DFT results

freestanding (011)-oriented monoclinic HfO2 (P21/c) thin film with a thickness of 12 cation layers, bare | r2SCAN+rVV10 (remark: not checked against measurements; the k-mesh can miss a band edge) | bulk-referenced electron affinity (average of the two surfaces) 1.80 eV
fcc Rh Σ51(551)[1-10] STGB | RPBE (remark: not checked against measurements) | W_sep 3.07 J/m²
α-cristobalite SiO2(101) terminated by 4.9 non-geminal single silanol groups per nm², reaction O-SiMe2(NMe2)* + H → O-SiMe(NMe2)(CH2)* + H2 (hydrogen abstraction by a radical; following O-H* + SiMe2(NMe2)2 → O-SiMe2(NMe2)* + HNMe2; the grafted Si is bonded to one O of the surface), 1.63 nm² cell | ωB97M-V//r2SCAN+rVV10 with a CCSD(T) cluster correction (remark: not checked against measurements) | Ea from the adsorbed state 0.51 eV | ΔE‡ measured from the infinitely separated reactants 0.51 eV | reverse activation energy from the adsorbed products 0.63 eV | ΔE‡_overall, largest rise from any state to a subsequent one, desorption step included 0.51 eV
isolated neutral Be–Na diatomic system, lowest electronic state found, classical scattering by the repulsive part of the potential, by centre-of-mass energy | scalar-relativistic CCSD(T) (remark: not checked against measurements) | momentum-transfer cross section at 100 eV 1.35 Å² | momentum-transfer cross section at 300 eV 0.658 Å² | momentum-transfer cross section at 1000 eV 0.222 Å² | momentum-transfer cross section at 3000 eV 0.0695 Å²
bare amorphous Al2O3 substrate, surface Al atom (bonded to 4 O; 1.8 Å below the surface's top heavy atom; one of 9 alike) | r2SCAN ΔSCF on r2SCAN+rVV10 geometries (remark: one small patch, and a learned potential made the glass) | Al 2p3/2 BE shift from the substrate signal 0.04 eV | initial-state contribution to the Al 2p3/2 core-level shift relative to the substrate peak -0.27 eV | Al 2p3/2 final-state shift vs. the substrate line 0.31 eV
the aqueous equilibrium [In(H2O)6]³⁺ + CN⁻ ⇌ [In(CN)(H2O)6]²⁺, ligand, in any protonation state: cyanide | ωB97M-V/SMD//B3LYP-D4 with 12 explicit outer waters (remark: this method missed its lab check; the method's mean absolute error on like measurements is 1.8 log units) | log K for binding at 25 °C 5.5 | ΔrG⦵(25 °C) -31.4 kJ mol⁻¹
Ta_W defect 2.2 Å below the W(110) surface | rev-vdW-DF2 | height of the tantalum atom over the uppermost atoms of the pristine surface -2.17 Å | deviation of the tantalum atom from the regular lattice position 0.00 Å | distance between Ta and the closest W atom 2.72 Å | Bader charge on Ta 0.70 e | maximum relaxation distance of any host atom 0.04 Å
single Au atom on free-standing 1L 1H-MoS2 with one S vacancy in the upper face at ε = +6% (biaxial tension) | rev-vdW-DF2 on r2SCAN+rVV10 geometries (remark: not checked against measurements; from below, a trap on the path costs more to leave; the highest hop lies on one face, not in the crossing; assumes that the spin changes freely; leaving the opening costs more) | ΔE‡ for downward passage through the sheet, relative to the landing site on the upper face 2.73 eV | through-layer migration barrier for an atom landing on the lower face, relative to its landing site 0.61 eV